{"formula": "zirconium vanadium oxide ZrVO₄", "sg": "No. 13", "xc": "HSE06, on the structure from r²SCAN+U", "high-frequency relative permittivity": 5.53}
{"formula": "Rb₂Ge₂S₅", "sg": "No. 15", "xc": "r²SCANh", "high-frequency relative permittivity": 3.51, "min ω_opt(Γ) [1/cm]": 21, "wavenumber of the highest vibrational mode at the Brillouin zone center with TO–LO splitting [1/cm]": 482}
{"formula": "SrAg2GeS4", "sg": "I222", "xc": "r2SCAN", "high-frequency relative permittivity": 6.08, "min ω_opt(Γ) [1/cm]": 54, "wavenumber of the highest vibrational mode at the Brillouin zone center with TO–LO splitting [1/cm]": 407, "largest principal static dielectric constant": 16.0}
{"formula": "Bi2Si3O9", "sg": "P63/m", "xc": "r²SCANh", "high-frequency relative permittivity": 3.28, "min ω_opt(Γ) [1/cm]": 64, "wavenumber of the highest vibrational mode at the Brillouin zone center with TO–LO splitting [1/cm]": 1118}
{"formula": "lithium titanium oxide Li₂Ti₄O₉", "sg": "No. 165", "xc": "r²SCANh", "high-frequency relative permittivity": 5.03, "min ω_opt(Γ) [1/cm]": 92, "wavenumber of the highest vibrational mode at the Brillouin zone center with TO–LO splitting [1/cm]": 869}
{"formula": "bismuth magnesium manganese oxide Bi₂MgMnO₆", "sg": "No. 146", "xc": "HSE06, on the structure from r²SCAN+U", "high-frequency relative permittivity": 6.03}
{"formula": "GaSiO₃", "sg": "No. 88", "xc": "r²SCANh", "high-frequency relative permittivity": 2.68, "min ω_opt(Γ) [1/cm]": 4, "wavenumber of the highest vibrational mode at the Brillouin zone center with TO–LO splitting [1/cm]": 1194}
{"formula": "AgZn2GaS4", "sg": "I-42m", "xc": "HSEsol", "high-frequency relative permittivity": 5.58, "min ω_opt(Γ) [1/cm]": 62, "wavenumber of the highest vibrational mode at the Brillouin zone center with TO–LO splitting [1/cm]": 400}
{"formula": "copper mercury manganese oxide CuHgMn₂O₆", "sg": "No. 2", "xc": "HSE06, on the structure from r²SCAN+U", "high-frequency relative permittivity": 6.82}
{"formula": "CaLaFeSnO6", "sg": "Pc", "xc": "HSE06, on the structure from r²SCAN+U", "high-frequency relative permittivity": 4.42}
{"formula": "zirconium tin oxide ZrSnO₄", "sg": "No. 65", "xc": "r²SCANh", "high-frequency relative permittivity": 4.11, "min ω_opt(Γ) [1/cm]": 127, "wavenumber of the highest vibrational mode at the Brillouin zone center with TO–LO splitting [1/cm]": 780}
{"formula": "NiGeO3", "sg": "R-3", "xc": "HSE06, on the structure from r²SCAN", "high-frequency relative permittivity": 4.06}
{"formula": "YInO3", "sg": "P63cm", "xc": "r²SCANh", "high-frequency relative permittivity": 3.84, "min ω_opt(Γ) [1/cm]": 77, "wavenumber of the highest vibrational mode at the Brillouin zone center with TO–LO splitting [1/cm]": 664}
{"formula": "BiSiTe₃", "sg": "No. 162", "xc": "r2SCAN", "high-frequency relative permittivity": 13.20}
{"formula": "ordered Mg₀.₅Cd₀.₅Te", "sg": "No. 115", "xc": "HSEsol", "high-frequency relative permittivity": 6.00, "min ω_opt(Γ) [1/cm]": 46, "wavenumber of the highest vibrational mode at the Brillouin zone center with TO–LO splitting [1/cm]": 284}
{"formula": "cryolite-type Na₃TiF₆", "xc": "HSE06, on the structure from r²SCAN+U", "high-frequency relative permittivity": 1.96}
{"formula": "AgIn2AsS2", "sg": "I-4m2", "xc": "HSEsol", "high-frequency relative permittivity": 7.73, "min ω_opt(Γ) [1/cm]": 43, "wavenumber of the highest vibrational mode at the Brillouin zone center with TO–LO splitting [1/cm]": 311}
{"formula": "ordered In₀.₂₅Al₀.₇₅As", "sg": "No. 215", "xc": "HSEsol", "high-frequency relative permittivity": 8.84, "min ω_opt(Γ) [1/cm]": 74, "wavenumber of the highest vibrational mode at the Brillouin zone center with TO–LO splitting [1/cm]": 391}
{"formula": "scandium vanadium oxide ScV₂O₆", "sg": "No. 8", "xc": "HSE06, on the structure from r²SCAN+U", "high-frequency relative permittivity": 4.10}
{"formula": "silver zinc gallium sulfide AgZnGaS₃", "sg": "No. 8", "xc": "r2SCAN", "high-frequency relative permittivity": 6.04, "min ω_opt(Γ) [1/cm]": 45, "wavenumber of the highest vibrational mode at the Brillouin zone center with TO–LO splitting [1/cm]": 409, "average frequency ω_avg of the polar lattice vibrations [1/cm]": 240}
{"formula": "LiNbO3-type ZnTiO3", "sg": "R3c", "xc": "r²SCANh", "high-frequency relative permittivity": 5.13, "min ω_opt(Γ) [1/cm]": 130, "wavenumber of the highest vibrational mode at the Brillouin zone center with TO–LO splitting [1/cm]": 810}
{"formula": "Na₂Er(CO₃)(PO₄)", "sg": "No. 11", "xc": "PBE0", "high-frequency relative permittivity": 2.32, "min ω_opt(Γ) [1/cm]": 35, "wavenumber of the highest vibrational mode at the Brillouin zone center with TO–LO splitting [1/cm]": 1738}
{"formula": "LaBi7Ti6O24", "sg": "P1", "xc": "HSE06", "high-frequency relative permittivity": 5.52, "min ω_opt(Γ) [1/cm]": 31, "wavenumber of the highest vibrational mode at the Brillouin zone center with TO–LO splitting [1/cm]": 890}
{"formula": "magnesium vanadium oxide Mg₂VO₃", "sg": "No. 164", "xc": "HSE06, on the structure from r²SCAN+U", "high-frequency relative permittivity": 3.73}
{"formula": "Pb2PtO4", "sg": "Pbam", "xc": "r²SCANh", "high-frequency relative permittivity": 6.00, "min ω_opt(Γ) [1/cm]": 38, "wavenumber of the highest vibrational mode at the Brillouin zone center with TO–LO splitting [1/cm]": 625}
{"formula": "CuCo2SiO5", "sg": "C2/m", "xc": "HSE06, on the structure from r²SCAN+U", "high-frequency relative permittivity": 3.52}
{"formula": "Ca3MgO4", "sg": "Cmmm", "xc": "r²SCAN0", "high-frequency relative permittivity": 3.19, "min ω_opt(Γ) [1/cm]": 133, "wavenumber of the highest vibrational mode at the Brillouin zone center with TO–LO splitting [1/cm]": 632}
{"formula": "zinc-blende InP", "xc": "r²SCANh", "high-frequency relative permittivity": 9.08, "min ω_opt(Γ) [1/cm]": 300, "wavenumber of the highest vibrational mode at the Brillouin zone center with TO–LO splitting [1/cm]": 345, "experiment": "electronic permittivity = 9.3 (zincblende, 77 K)"}
{"formula": "magnesium aluminum oxide Mg₇Al₂₂O₄₀", "sg": "No. 8", "xc": "r²SCAN0", "high-frequency relative permittivity": 2.81, "min ω_opt(Γ) [1/cm]": 72, "wavenumber of the highest vibrational mode at the Brillouin zone center with TO–LO splitting [1/cm]": 953}
{"formula": "Ba(O2)2", "sg": "P-1", "xc": "PBE0", "high-frequency relative permittivity": 2.49, "min ω_opt(Γ) [1/cm]": 34, "wavenumber of the highest vibrational mode at the Brillouin zone center with TO–LO splitting [1/cm]": 1283}
{"formula": "thallium aluminum telluride TlAlTe₂", "sg": "No. 140", "xc": "r2SCAN", "high-frequency relative permittivity": 9.74}
{"formula": "calcium tin oxide Ca₆SnO₈", "sg": "No. 225", "xc": "r²SCANh", "high-frequency relative permittivity": 3.22, "min ω_opt(Γ) [1/cm]": 130, "wavenumber of the highest vibrational mode at the Brillouin zone center with TO–LO splitting [1/cm]": 594}